DFT results

| crystal | symmetry | case | method | result |
|---|---|---|---|---|
| Ag2SiO3 | Cmcm, #63 | - | r2SCAN meta-GGA | hole mass (harmonic mean over directions) 1.204 m_e |
| La2O3 | P6/mmm, #191 | (0001) in-plane biaxial strain of -2% | GGA-PBE | energy relative to the unstrained cell 10.08 meV/atom; mean in-plane stress, positive in tension -3.530 GPa |